First-principles data

Sc3Sb2Te [P63/mmc], neutral Te-on-Sc antisite (next to 6 Sb), 48-atom cell, from the pure elements
functional: DFT-r2SCAN
ΔE_f: 5.19 eV

Ba3Sr, (001)-oriented film, approximately 14 Å thick, {110} in cubic notation
functional: DFT-PBEsol
electronic density of states near the Fermi level (within about 0.2 eV): 1.329 states/eV per atom

cubic Cu3BiO4 [Pm-3n]
functional: PBEsol+DMFT
largest long-lived d-shell local moment in the paramagnetic state: 0.181 μ_B
maximum instantaneous local moment of a d shell: 0.657 μ_B

hexagonal CuAuO2(10-10) surface [P6_3/mmc], slab thickness = 10.3 Å
functional: optPBE-vdW
magnetic moment per atom: 0.00 μ_B/atom

LaGaAl3 [I4mm], neutral La-on-Al antisite (4-fold site), 45-atom cell
functional: HISS
electronic density of states near the Fermi level (within about 0.4 eV): 0.377 states/eV per atom

tetragonal Sr3CaFe4O12 [P4/mmm], Cu atom occupying a Fe lattice site (Cu_{Fe}), 1 of 8 replaced
functional: DFT-r2SCAN
remark: doubtful
unit-cell parameter a: 5.384 Å
cell parameter along the c axis: 7.616 Å
average bond length at the dopant site (6 nearest neighbors): 1.985 Å
volume change per atom: -0.027 %

MgY2ZnCd3 [Cm]
functional: DFT-r2SCAN
ΔE_f: -0.32 eV/atom

triclinic IrAu5 [P-1]
functional: DFT (LDA)
magnetic moment per atom: 0.00 μ_B/atom